Task: estimate the r2SCAN meta-GGA result for orthorhombic TaPd₅ (Cmmm, no. 65) (remark: metallic, and in good metals electrons carry most of the heat).
Answer: Pugh's ratio B/G 2.51, longitudinal sound velocity vL 4.86 km s⁻¹, transverse wave speed cT 2.48 km s⁻¹, Debye velocity 2.78 km s⁻¹, ΘD 334 K and minimum lattice thermal conductivity 0.89 W/m·K

Task: estimate the r2SCAN meta-GGA result for Y2PtGa10 (I4/mmm).
Answer: minimum Ga–Ga interatomic distance 2.38 Å, shortest Pt–Ga distance 2.55 Å and shortest Y–Ga distance 3.16 Å

Task: estimate the r2SCAN+U result for tetragonal InVCl₂F (P4/mmm, no. 123).
Answer: ΔE to next VB (same spin) 0.00 eV

Q: What does r2SCAN meta-GGA give for monoclinic Ba₂BiCmO₆ (P2₁/c, no. 14)?
A: The calculated minimum direct band gap is 1.37 eV.

Task: estimate the r2SCAN meta-GGA result for tetragonal MnFe₇ (I4/mmm, no. 139).
Answer: Mn 3d PDOS per atom integrated over occupied states 5.7, DOS-weighted average of E − EF over occupied Mn 3d states -2.08 eV, Fe 3d PDOS per atom integrated over occupied states 6.7 and DOS-weighted average of E − EF over occupied Fe 3d states -2.37 eV

Q: What does r2SCAN meta-GGA give for rhombohedral Y₈CN₃S₃ (R-3m, no. 166)?
A: The shortest Y–N distance is 2.46 Å, the shortest Y–C distance is 2.49 Å and the shortest Y–S distance is 2.75 Å.

Task: estimate the r2SCAN+rVV10 result for monoclinic Ca₂AgSb₂ (C2/m, no. 12).
Answer: ⟨V_Bader⟩(Ca) 15.3 Å3, ⟨V_Bader⟩(Ag) 24.4 Å3 and ⟨V_Bader⟩(Sb) 40.0 Å3

Q: What does r2SCAN meta-GGA give for H-type La2Si2O7 (P-1)?
A: The effective hole mass along a direction 18 degrees from the crystallographic b axis is 5.9 m_e, the mh at 31° to [100] is 22 m_e and the effective hole mass along a direction tilted 30° from the normal to the a–b plane is 34 m_e.

Task: estimate the r2SCAN+rVV10 result for triclinic C₁₂H₁₂Br₂CuN₂O₃ (P-1, no. 2).
Answer: ⟨V_Bader⟩(N) 12.3 Å3, ⟨V_Bader⟩(H) 5.3 Å3, ⟨V_Bader⟩(Cu) 12.1 Å3, ⟨V_Bader⟩(C) 9.2 Å3, ⟨V_Bader⟩(O) 16.0 Å3 and ⟨V_Bader⟩(Br) 31.6 Å3

Q: What does r2SCAN meta-GGA give for orthorhombic Y₄CN (Imma, no. 74)?
A: The elastic tensor component C44 is 63.3 GPa, the elastic tensor component C55 is 60.8 GPa and the elastic tensor component C66 is 29.8 GPa.

Task: estimate the r2SCAN meta-GGA result for NbCuZnAl (Pmmm).
Answer: interband ε2 averaged over 800–2500 nm 21

Q: What does r2SCAN+rVV10 give for monoclinic K₃LiNp₂Se₆ (C2/m, no. 12)?
A: The shortest Np–Se distance is 2.84 Å, the shortest Li–Se distance is 2.92 Å and the shortest K–Se distance is 3.23 Å.

Task: estimate the HSE06 hybrid DFT result for Ba2Tb2Mn4O11 (Ibam) (remark: 4f levels left out).
Answer: calculated band gap Eg 2.93 eV

Task: estimate the r2SCAN meta-GGA result for monoclinic Cu₂Ru₃O₈ (C2/m, no. 12).
Answer: compression modulus 155 GPa

Task: estimate the r2SCAN meta-GGA result for CaSiP2 (P41212).
Answer: Si 3p PDOS per atom integrated over occupied states 2.5, P 3p PDOS per atom integrated over occupied states 4.2 and P 3p-band center vs. VBM (occupied states) -2.37 eV

Task: estimate the HSE06 hybrid DFT result for K3Pb2NpS6 (C2/m).
Answer: calculated band gap Eg 1.43 eV

Q: What does r2SCAN meta-GGA give for tetragonal CoRh₈ (I4/mmm, no. 139)?
A: The elastic tensor component C11 is 484 GPa, the elastic tensor component C12 is 119 GPa, the elastic tensor component C13 is 197 GPa, the elastic tensor component C33 is 407 GPa, the elastic tensor component C44 is 182 GPa and the elastic tensor component C66 is 105 GPa.

Task: estimate the r2SCAN+rVV10 result for monoclinic Rb₃LaSm₂S₆ (C2/m, no. 12).
Answer: splitting of the top two valence bands 0.00 eV

Q: What does r2SCAN meta-GGA give for triclinic Ni₈SnAs₂ (P-1, no. 2)?
A: The principal component of the electric field gradient at the tin site is 18.1 ×10²¹ V/m², the ηQ(Sn) is 0.19, the principal component of the electric field gradient at the arsenic site is -7.88 ×10²¹ V/m², the ηQ(As) is 0.65, the unsigned quadrupole coupling constant (QCC) of As is 59.2 MHz and the highest pure quadrupole resonance frequency of arsenic is 31.6 MHz.

Q: What does r2SCAN meta-GGA give for monoclinic Na₃YNp₂S₆ (C2/m, no. 12)?
A: The density of states effective mass for electrons is 0.72 m_e, the NC (300 K) is 1.5e+19 cm⁻³, the spacing of the two lowest conduction bands in the spin channel of the CBM is 0.46 eV, the ΔE from CBM to opposite-spin CBM is 0.41 eV, the valence-band hole effective mass is 1.4 m_e and the mdh* is 1.9 m_e.

Task: estimate the r2SCAN+rVV10 result for monoclinic (NH₄)₃(HSO₄)(SO₄) (C2, no. 5).
Answer: calculated band gap Eg 5.68 eV

Task: estimate the r2SCAN+rVV10 result for tetragonal ThSbSe (P4/nmm, no. 129).
Answer: position of the reflectivity dip 600 nm and reflectance R(λ_dip) 30 %

Task: estimate the r2SCAN+rVV10 result for C7H15ClN2O (P21).
Answer: density of states effective mass for electrons 4.4 m_e, NC (300 K) 2.3e+20 cm⁻³, energy separation between the two lowest conduction bands 0.00 eV, valence-band hole effective mass 6.4 m_e, mdh* 7.3 m_e and effective density of states in the valence band at room temperature 4.9e+20 cm⁻³

Task: estimate the r2SCAN meta-GGA result for MnCuAl2 (P4/mmm).
Answer: plasma energy 6.21 eV, root-mean-square Fermi velocity 7.58 ×10⁵ m/s, bulk resistivity × electron mean free path 10.8 ×10⁻¹⁶ Ω m², lowest free-carrier plasma energy 5.80 eV, maximum Drude plasma frequency 6.95 eV and figure of merit ρλ along the optimal transport axis 8.65 ×10⁻¹⁶ Ω m²

Q: What does r2SCAN meta-GGA give for AuGe2 (Pnnm)?
A: The interband ε2 averaged over 800–2500 nm is 23.

Task: estimate the r2SCAN meta-GGA result for orthorhombic RhIn₅ (Pmma, no. 51).
Answer: compression modulus 68 GPa

Q: What does r2SCAN meta-GGA give for scheelite-type cesium pertechnetate?
A: The electron effective mass in the ab plane is 3.9 m_e and the electron effective mass along [001] is 8.5 m_e.

Task: estimate the r2SCAN meta-GGA result for tetragonal Cu₃BS₄ (I-42m, no. 121).
Answer: elastic tensor component C11 135 GPa, elastic tensor component C12 91.4 GPa, elastic tensor component C13 82.9 GPa, elastic tensor component C33 148 GPa, elastic tensor component C44 48.0 GPa and elastic tensor component C66 58.9 GPa

Q: What does r2SCAN+rVV10 give for monoclinic C₁₀H₈Cl₂HgN₂S₂ (C2/c, no. 15)?
A: The shear modulus μ is 4.1 GPa, the tensile modulus is 11.1 GPa, the Poisson's ratio is 0.34, the crystallographic density Dx is 2.40 g/cm^3, the bulk modulus is 11.1 GPa and the universal anisotropy is 7.0.

Task: estimate the r2SCAN+rVV10 result for orthorhombic RbMnScSe₃ (Cmcm, no. 63).
Answer: ΔHf -1.57 eV atom⁻¹

Task: estimate the r2SCAN meta-GGA result for rhombohedral CaOsF₆ (R-3, no. 148).
Answer: Os 5d PDOS per atom integrated over occupied states 5.4, Os 5d-band center vs. VBM (occupied states) -4.04 eV, F 2p PDOS per atom integrated over occupied states 5.6 and F 2p-band center vs. VBM (occupied states) -5.77 eV

Task: estimate the r2SCAN meta-GGA result for tetragonal SrCa₂Au₂ (P4/mbm, no. 127).
Answer: free-carrier plasma energy without interband screening 3.33 eV, minimum unscreened plasma energy over polarizations 2.94 eV, energy of the lowest plasmon mode 3.79 eV, transparency bandwidth above the plasmon resonance 0.00 eV, Q_LSP (−ε′/ε″) at 633 nm 1.2 and opaque-surface solar absorptance α_sol 34 %